Computed values

Formula, Space group, Case, Functional, Remark, Result
Li3BiSe3S, Cm, -, PET-MAD-S 1.6 (machine-learned potential), -, volume per atom 25.0 A^3/atom
Na4H2O2BrCl, "Pm, no. 6", -2% uniaxial strain parallel to [010], optB88-vdW, -, theoretical minimum direct energy gap 3.475 eV
Rb2SeBr4, "I4/mmm, no. 139", ε_biax = +2% in the (110) plane, rSCAN, -, volume per atom 39.3 A^3/atom
NaLaSe2, "R-3m, no. 166", -, DFT-PBEsol, without LO-TO splitting, highest phonon wavenumber at q = 0 (without LO–TO splitting) 177 cm⁻¹
KZn2BSe3Cl2, R32, -, r2SCAN+D3(BJ)-ATM, -, enthalpy of formation -0.96 eV atom⁻¹
A15 Nb3Si, "Pm-3n, no. 223", ε_biax = +1% in the (001) plane, MS2, -, average DOS within approximately ±0.2 eV of the Fermi level 1.322 states/eV per atom
lanthanum ditelluride (LaTe2), "C2/m, no. 12", +0.75% uniaxial strain parallel to [100], MACE-MPA-0 (machine-learned potential), -, total energy per atom referenced to zero strain 0.106 meV atom⁻¹; uniaxial stress σ (positive in tension) 0.119 GPa
GaAl4Sb2As3, R3m, -, DFT-r2SCAN, -, directional harmonic mean hole mass ⟨1/mh*⟩⁻¹ 0.242 m_0
WNb3C3, "R3m, no. 160", -, HSE12s, -, volume per atom 11.9 A^3/atom
MgLaPt2P2, P-3m1, -, PET-OMat-S (machine-learned potential), -, K0 105 GPa
K2TeBr4I2, "I4/m, no. 87", +3% biaxial (001) strain at constant perpendicular cell length, mTASK, -, theoretical minimum direct energy gap 2.950 eV
Ga2AlB2Sb5, R3m, -, PET-OMat-S (machine-learned potential), -, enthalpy of formation 0.22 eV atom⁻¹
Sb4O7, "P-1, no. 2", -, DFT-PBEsol, -, enthalpy of formation -1.35 eV atom⁻¹
BaCaAs12, "Pm, no. 6", -, PET-OMat-S (machine-learned potential), without LO-TO splitting, highest phonon wavenumber at q = 0 (without LO–TO splitting) 220 cm⁻¹
dinickel boride (Ni2B), "I4/mcm, no. 140", at p = 8 GPa, PBEsol+DMFT, -, largest persistent d-electron local moment in the paramagnet 0.076 μ_B; maximum equal-time d-shell moment 1.036 μ_B; quasiparticle mass renormalization 1.342
ScZr2N2, Immm, -, DFT-HSE06, -, average DOS within approximately ±0.2 eV of the Fermi level 0.456 states/eV per atom